Within HSE06, a (100) surface slab of Mo2 Ta3 W1 (about 9 Å thick (on the ordered crystal's own axes), with Cr for the outermost Mo) is found to have a calculated band gap of 0.00 eV.
Within r²SCAN, the (11-20) surface of InSbTe2 [R3m] (8.6 Å film) is found to have a calculated band gap of 0.88 eV.
Within r²SCAN, Ba1 In6 Ir4 [I4̄2m, no. 121] is found to have a calculated band gap of 0.00 eV.
A (100) film of ZrAu2 (about 7 Å thick, with Pd for the outermost Au) was studied in PBEsol, where its calculated band gap equals 0.00 eV.
Within PBEsol+DMFT, IrNi6Ag [P4/mmm] is found to have a calculated band gap of 0.00 eV.
Ag1 C8 Cu1 N6 [Cm, no. 8] was studied in rev-vdW-DF2, where its calculated band gap equals 2.79 eV.
Within HSE06, the (010) Cs1 F5 Rb4 surface [C2/m, no. 12] (8.0 Å film) is found to have a calculated band gap of 5.99 eV.
the (100) Al1 Pd2 surface [Pnma, no. 62] (8.1 Å film) was studied in HISS+SOC, where its calculated band gap equals 0.00 eV.